* BaRhZn2 (space group R3m), on the lattice of BaRhCu2: r²SCAN resistivity from phonons at 300 K (in the basal plane) 31.38 μΩ cm, resistivity from phonons at 300 K (along c) 104.6 μΩ cm, electron-phonon coupling constant λ 0.513, electrons' mean free path at 300 K 5.644 nm
* Sr2Rh2GeSi (space group P4mm): r²SCAN resistivity from phonons at 300 K (in the basal plane) 27.24 μΩ cm, resistivity from phonons at 300 K (along c) 19.04 μΩ cm, electron-phonon coupling constant λ 0.234, electrons' mean free path at 300 K 9.940 nm